Simulation summary

| crystal | functional | remark | valence band discontinuity ΔE_v (positive if higher in the bottom layer) [eV] |
|---|---|---|---|
| bilayer with WTeS on top of MoTeSe | r2SCAN+rVV10 with HSE06 band edges | this method failed a lab check: barrier for holes | 0.236 |
| PtSeS on WSSe | r2SCAN+rVV10 with HSE06 band edges | this method failed a lab check: barrier for holes | 1.396 |